Calculated properties

Within r2SCAN+rVV10, beryllium and silicon co-doped zinc blende AlN, 4.17 at.% Be and 4.17 at.% Si on the cation sublattice (zero pressure, one Al₄₄Be₂Si₂N₄₈ SQS) is found to have an effective coordination number of N of 4.0 and an average bond distance of N to its bonded neighbors of 1.877 Å.
rs-GaN with 25 cation% Zn and 25 cation% Ge (zero pressure, one Ga₂₄Zn₁₂Ge₁₂N₄₈ SQS) was studied in r2SCAN+rVV10, where its effective coordination number of N equals 5.7 and its average bond distance of N to its bonded neighbors equals 2.096 Å.